Simulation summary

When monoclinic Cu4TiTe3S (space group Cm) is calculated with r2SCAN meta-GGA, the electron effective mass is 0.74 m_e.
We ran r2SCAN meta-GGA on monoclinic In2AlGaTe4 (space group Cm) and found that its volume per atom is 32.5 A^3/atom.
When tetragonal CaSnS2 (space group P4/mmm) ((001) biaxial strain, ε = +3%) is calculated with HSE06 hybrid DFT, the strain energy per atom is 17.58 meV atom⁻¹ and the average in-plane stress (σxx + σyy)/2 (tensile > 0) is 3.709 GPa.
When MgZrN2 (space group I41/amd) is calculated with r2SCAN meta-GGA, the calculated Eg (direct) is 1.001 eV.
We ran PET-OMat-S+D3(BJ) (machine-learned potential) on trigonal SbSBr (space group P3m1) and found that its E_form is -0.58 eV atom⁻¹.
When tetragonal AgZnVO4 (space group I-4) is calculated with DFT (PBEsol), the volume per atom is 14.9 A^3/atom.
We ran PET-OMat-S (machine-learned potential) on B1 InAs ((001)-plane biaxial strain: +2%, cell clamped out of plane) and found that its strain energy per atom is 8.355 meV atom⁻¹ and its average in-plane stress (σxx + σyy)/2 (tensile > 0) is 2.479 GPa.
We ran HISS on tetragonal MgCdHg2S4 (space group I-42m) and found that its volume per atom is 24.5 A^3/atom.